First-principles data

PbBiVO5 (space group C2/m), (001) surface plane, terminated by O over V by r²SCAN -> outer atoms move out from slab middle (O) -0.29 Å